Simulation summary

compound  symmetry  case  functional  remark  heat of formation [eV atom⁻¹]
BaCaRuAlO6  F-43m  -  PBEsol  not the ground state  -2.34
Co1 Ni2 Pt1 Rh4  Cm  -  PBEsol  -  0.04
arsenopyrite-type RhP2  P21/c  -  r²SCAN  -  -0.74
Au6CuSn12  R-3  -  SevenNet-l3i5 (machine-learned potential)  -  -0.12
Au1 Hg2 In1 S4  Pmn2_1  -  r2SCAN+D3(BJ)+SOC  doubtful: it includes the strain energy of another functional's geometry  -0.37
Cu4 Rh1 Zn5  P4/mmm  -  vdW-DF-cx  doubtful: it includes the strain energy of another functional's geometry  -0.17
N1 Ti1 Zr5  Cm  -  r²SCAN  -  -0.58
Se4 Te2 Zr3  C2/m  two-dimensional crystal, 1-layer slab  rVV10  -  -1.04
Ni6 Pd1 Pt3  Pm  -  HSE06  doubtful: it includes the strain energy of another functional's geometry  -0.29
O1 S1 Se6 Si4  Cm  -  rVV10  -  -0.63
Cd1 Pb3 S4  Imm2  -  HSE06  -  -0.53
Au1 Pd1 Ti3 Zr1  I4/mmm  -  r2SCAN+SOC  -  -0.41
Cd2SeTe  I-42d  -  r²SCAN  -  -0.65
N3 Sc1 Y2  Cmc2_1  -  r²SCAN  -  -1.91
ordered HgAl2.5In1.5Sb4Te  Pm  -  PET-OMAD-S (machine-learned potential)  -  -0.11
TiSnSi2O8  Pmmm  -  LDA  doubtful: it includes the strain energy of another functional's geometry  -2.71
S4 Ti5  I4/m  -  PET-OMAD-S (machine-learned potential)  -  -1.43
Fe4 Ge1 Si1 Zr1  Cmmm  -  rMS-RPBEl  doubtful: it includes the strain energy of another functional's geometry  -0.36
Ge3 In1  I4/mmm  -  RPA@r2SCAN  -  0.44
PdNi2B  Cmcm  -  LDA  doubtful: it includes the strain energy of another functional's geometry  -0.26
Cu1 In1 Nb1 Rh1  F-43m  -  PBEsol  -  -0.22
Cr2 Mn1 O8 W1  Cmmm  -  HSE06  not the ground state; doubtful: it includes the strain energy of another functional's geometry  -2.04
InGaAs2  Pmc21  -  r²SCAN  -  -0.40
Mo2 Re1 Se8 W1  Pm  two-dimensional crystal, 1-layer slab  r2SCAN+D3(BJ)  -  -0.47